Calculated properties

zincblende BeSe (space group F-43m), uniaxial [111] strain of +0.75% | GFN1-xTB (tight binding) | volume per atom: 17.1 Å3/atom
Ru3Al (space group Pm-3n) | r2SCAN | volume per atom: 13.9 Å3/atom